compound & space group & system & functional & remark & diffusion barrier in the (001) plane without zero-point correction [eV] & energy barrier to diffusion parallel to the (001) plane with zero-point vibrational energy from r2SCAN [eV] \\
\hline
hexagonal titanium diboride (TiB$_{2}$) & P6/mmm, hexagonal & oxygen hopping between interstitial positions & RPBE on rescaled r2SCAN geometries & not checked against measurements & 0.74 & 0.70 \\